At the rev-vdW-DF2 level, a vertical heterostructure of one MoSe₂ monolayer on one polar α-In₂Se₃-type In₂S₃ monolayer (2×2 on √3×√3 R30°, polar layer lattice-matched by strain and polarized away from MoSe₂, contact on its octahedral side) (remark: not checked against measurements; rough, as the gap is nearly or fully closed) shows a change in electrostatic potential from the vacuum below to the vacuum above of -1.185 V.

At the LDA level, an α-In2Se3-type monolayer of In2Se2Te (Se-In-Se-In-Te from the bottom) (the polar form is the one with its fourfold metal below, in the reversed form with its fourfold metal above, on the polar form's lattice) (remark: not checked against measurements) shows a change in electrostatic potential from the vacuum below to the vacuum above of 1.426 V.

At the rev-vdW-DF2 level, a vertical heterostructure of one SnSe₂ monolayer on one polar α-In₂Se₃-type Ga₂Se₃ monolayer ((1×1)/(1×1) heterostructure, polar layer lattice-matched by strain and polarized away from the SnSe₂ on its six-coordinate side) (remark: not checked against measurements) shows a change in electrostatic potential from the vacuum below to the vacuum above of -1.094 V.